DFT results

Task: estimate the vdW-DF-C09 result for Ti6CSb2 [P-62m].
Answer: average DOS within approximately ±0.2 eV of the Fermi level 0.966 states/eV per atom

Task: estimate the MVS result for ScNi₅ [F4̄3m] (-0.8% (111) biaxial strain).
Answer: average DOS within approximately ±0.2 eV of the Fermi level 1.335 states/eV per atom

Q: What does r2SCAN+SOC give for Ta₂NbWRu₂ [Cmmm] (uniaxial [001] strain of -1.5%)?
A: The average DOS within approximately ±0.2 eV of the Fermi level is 0.636 states/eV per atom.

Task: estimate the HSE06 result for ScZrSi₄ [F4̄3m].
Answer: average DOS within approximately ±0.2 eV of the Fermi level 0.624 states/eV per atom

Q: What does HSE06 give for ZrTaZn [Imma]?
A: The average DOS within approximately ±0.2 eV of the Fermi level is 0.606 states/eV per atom.

Q: What does N12 give for VNi6Bi [P4/mmm] (-3% biaxial strain in the (001) plane, other dimensions held) (remark: doubtful: the average over energy may be far from the value at the Fermi level itself, and can even change the other way)?
A: The average DOS within approximately ±0.2 eV of the Fermi level is 0.750 states/eV per atom.

Task: estimate the HSE06 result for ZrAuCuAl [F4̄3m] (with the lattice vectors of ZrNiCuAl).
Answer: average DOS within approximately ±0.2 eV of the Fermi level 0.281 states/eV per atom

Q: What does rVV10 give for ZrMoSe₃Te [P3m1] (applied [11̄00]–[0001] shear of +3%)?
A: The average DOS within approximately ±0.2 eV of the Fermi level is 0.381 states/eV per atom, the strain energy is 0.515 meV/atom and the stress in shear is 0.226 GPa.

Q: What does HSE06 give for HfTiMoNi [P4mm] (with the lattice vectors of HfTiMoPd)?
A: The average DOS within approximately ±0.2 eV of the Fermi level is 0.600 states/eV per atom and the ⟨v_F⟩ is 4.614 10⁵ m/s.

Task: estimate the HSE06 result for ScGa3Al2 [P-3m1] (on the lattice of YGa3Al2).
Answer: average DOS within approximately ±0.2 eV of the Fermi level 0.210 states/eV per atom

Task: estimate the WC result for ordered Sn₀.₂₅Si₀.₂₅Ge₀.₅ [P3m1].
Answer: average DOS within approximately ±0.2 eV of the Fermi level 0.101 states/eV per atom

Q: What does r2SCAN give for CoPtSi [F4̄3m]?
A: The average DOS within approximately ±0.2 eV of the Fermi level is 0.441 states/eV per atom, the ⟨v_F⟩ is 6.605 10⁵ m/s, the polycrystalline shear modulus in the Voigt-Reuss-Hill approximation is 83.01 GPa, the Young's modulus E in the Hill approximation is 221.3 GPa, the elastic stiffness coefficient c11 is 384.0 GPa and the elastic stiffness coefficient c12 is 139.8 GPa.

Q: What does PBEsol give for Ca₂IrGaN [P4/mmm]?
A: The average DOS within approximately ±0.2 eV of the Fermi level is 0.488 states/eV per atom.

Q: What does WC give for Gd₂AsN [P4/mmm]?
A: The average DOS within approximately ±0.2 eV of the Fermi level is 0.083 states/eV per atom, the degree of spin polarisation around E_F is 29.61 % and the largest on-site spin moment is 6.957 μ_B.

Task: estimate the r2SCAN-L result for MoC [Cmcm].
Answer: average DOS within approximately ±0.2 eV of the Fermi level 0.518 states/eV per atom and ⟨v_F⟩ 5.611 10⁵ m/s

Q: What does LDA give for CoAlSb [F4̄3m]?
A: The average DOS within approximately ±0.2 eV of the Fermi level is 0.449 states/eV per atom and the ⟨v_F⟩ is 6.422 10⁵ m/s.

Task: estimate the LDA result for CdCuO₂ [I4̄2d].
Answer: average DOS within approximately ±0.2 eV of the Fermi level 0.645 states/eV per atom, degree of spin polarisation around E_F -32.70 % and largest on-site spin moment 0.484 μ_B

Task: estimate the PBEsol result for HfPtNiAl [F4̄3m].
Answer: average DOS within approximately ±0.2 eV of the Fermi level 0.623 states/eV per atom, ⟨v_F⟩ 4.443 10⁵ m/s, directionally averaged bare plasma frequency 4.776 eV and direction-averaged ρλ 10.18 10⁻¹⁶ Ω m²

Task: estimate the r2SCAN+rVV10 result for PtMnTe₄ [P2/m] (remark: not the ground state).
Answer: average DOS within approximately ±0.2 eV of the Fermi level 0.341 states/eV per atom, degree of spin polarisation around E_F 57.06 % and largest on-site spin moment 3.859 μ_B

Task: estimate the HSE12 result for HfTaCd [P4/nmm] (with the lattice vectors of HfTaAg).
Answer: average DOS within approximately ±0.2 eV of the Fermi level 0.450 states/eV per atom

Q: What does BEEF-vdW give for MgYCuGa [F4̄3m]?
A: The average DOS within approximately ±0.2 eV of the Fermi level is 0.359 states/eV per atom and the ⟨v_F⟩ is 7.163 10⁵ m/s.

Q: What does r2SCAN give for MgSc₂Al [Fm3̄m] (with the lattice vectors of MgY₂Al)?
A: The average DOS within approximately ±0.2 eV of the Fermi level is 0.763 states/eV per atom, the ⟨v_F⟩ is 3.291 10⁵ m/s, the directionally averaged bare plasma frequency is 3.223 eV and the direction-averaged ρλ is 17.80 10⁻¹⁶ Ω m².

Q: What does HSE06 give for NiAu₂CuSn₂ [Immm] (uniaxial [001] strain of +2.25%)?
A: The average DOS within approximately ±0.2 eV of the Fermi level is 0.306 states/eV per atom, the strain energy is 3.078 meV/atom and the uniaxial stress (tension positive) is 2.576 GPa.

Task: estimate the PBEsol result for ordered Sn₀.₅Ge₃.₅C [I4̄m2] (under biaxial strain of +2% in the (100) plane, other dimensions fixed) (remark: doubtful).
Answer: average DOS within approximately ±0.2 eV of the Fermi level 0.199 states/eV per atom